DFT results

fluorine-doped 2H-MoTe₂ (P63/mmc) at a doping level of 2.6×10²⁰ atoms/cm³ (1% Te-site substitution), bulk vdW solid, neutral dopant array, undoped-host lattice parameters from r2SCAN+rVV10, site point group m, SOC off
functional: r2SCAN on r2SCAN+rVV10 geometries
remark: not checked against measurements; another form is close in energy, and other methods may prefer it
VBM shift upon doping, with host-core alignment: 0.002 eV
valence-band-edge spectral weight after doping: 98 %
F share of the VB edge: 0.1 %
exchange splitting of the valence band maximum (minority minus majority spin): 0.008 eV
energy shift of the bottom of the conduction band on doping, with the cores of the host atoms lined up: 0.007 eV
fraction of spectral weight preserved at the conduction band edge: 96 %

orthorhombic Pmc2₁ MgZnO₂ with Si at 1.3×10²¹ cm⁻³ on 6.25% of Zn sites, atomically ordered alloy, neutral dopants on a regular lattice, r2SCAN cell of the dopant-free crystal, SOC off
functional: LAK on r2SCAN geometries
remark: not checked against measurements
VBM shift upon doping, with host-core alignment: -0.021 eV
valence-band-edge spectral weight after doping: 84 %
Si share of the VB edge: 0.0 %
energy shift of the bottom of the conduction band on doping, with the cores of the host atoms lined up: -0.128 eV
fraction of spectral weight preserved at the conduction band edge: 98 %
CBM weight on Si: 1.3 %

P-4m2 InAlP₂ doped with 1.4×10²¹ cm⁻³ Mg (12.5% of the Al sites), atomically ordered alloy, neutral dopants on a regular lattice, r2SCAN cell of the dopant-free crystal, SOC off
functional: TASK on r2SCAN geometries
remark: not checked against measurements
VBM shift upon doping, with host-core alignment: 0.068 eV
valence-band-edge spectral weight after doping: 97 %
Mg share of the VB edge: 0.4 %
energy shift of the bottom of the conduction band on doping, with the cores of the host atoms lined up: 0.082 eV
fraction of spectral weight preserved at the conduction band edge: 97 %
CBM weight on Mg: 0.5 %

In₂O₃ (Ia-3) doped on In sites at an atomic ratio Se/(Se + In) = 6.25% (1.9×10²¹ cm⁻³), neutral impurity under periodic boundary conditions, site surrounded by 6 O, site-symmetry group 1, cell held at the undoped r2SCAN lattice, without spin-orbit coupling
functional: LAK on r2SCAN geometries
remark: not checked against measurements; another form is close in energy, and other methods may prefer it
VBM shift upon doping, with host-core alignment: -0.045 eV
valence-band-edge spectral weight after doping: 73 %
Se share of the VB edge: 0.3 %
energy shift of the bottom of the conduction band on doping, with the cores of the host atoms lined up: 0.330 eV
fraction of spectral weight preserved at the conduction band edge: 69 %
CBM weight on Se: 6.0 %